With GGA-PBEsol, we obtain for a (0001)-oriented LaAu₃ surface (space group P6₃/mmc) (film 7.1 angstroms in thickness) an E_vac − E_F of 3.7 eV.